1. bare, distorted (100) surface of cubic TaN, C atom (bonded to H, N and 2 C; one of 2 alike) of intact adsorbed SiH3(NiPr2), at a coverage of 0.65/nm²: r²SCAN on r²SCAN+rVV10 geometries (remark: the thin slab distorts; the surface is metastable, as it has a lower form; at best metastable, as a reacted form is lower) Bader charge of C (ground state) 0.39 e, range of the initial-state C 1s shifts over the like atoms (highest less lowest) 0.14 eV
2. gaseous HfMe3, name: trimethylhafnium: binary-encounter-Bethe (BEB) theory on G0W0 levels//ωB97X-D3(BJ) (remark: not checked against measurements) peak total electron-impact ionization cross section 16.2 Å², electron energy at the peak of the ionization cross section 64 eV
3. indium gallium oxide (amorphous, 1 In per 5 Ga), H atom (neighbours Ga at 1.55 Å (which has 3 O); nearest O at 2.49 and 2.55 Å) at an O vacancy holding one H (charge +1; as H on metal; the missing O was bonded to 1 In and 2 Ga; nearest metals Ga at 1.7 Å, In at 2.2 Å, Ga at 2.8 Å, Ga at 3.0 Å and Ga at 3.3 Å): HSE06 on r²SCAN geometries (remark: such values missed their lab check, which had only other elements; a learned potential made the glass; includes a lasting rearrangement of the glass) quadrupole coupling C_Q of ²H 0.076 MHz, field-gradient asymmetry η 0.07
4. the aqueous equilibrium [Y(C2H3O2)(H2O)6]²⁺ ⇌ [Y(C2H3O2)(OH)(H2O)5]⁺ + H⁺, ligand, in any protonation state: acetate: PBE0-D3(BJ)/SMD//B3LYP-D4 with 12 explicit outer waters (remark: the same calculation in ωB97M-V/SMD missed its lab check; the method's mean absolute error on like measurements is 2.2 log units) pKa at 25 °C 6.6